Computed values

Compound	System	Functional	Remark	Shortest bond length from Co to the ligand's carboxyl O [Å]	Longest bond length from Co to the ligand's carboxyl O [Å]	Bond length from Co to the ligand's alcohol OH [Å]	Shortest bond length from Co to water [Å]	Longest bond length from Co to water [Å]
[Co(C6H6O7)(H2O)3]⁺ in aqueous solution	octahedral, singlet, ligand bound by 1 alcohol OH and 2 carboxyl O, protonated at carboxyl O and coordinated alcohol O; ligand, in any protonation state: citrate	B3LYP-D4/C-PCM with no outer waters	a species may have a lower form	1.864	1.869	1.894	1.940	1.951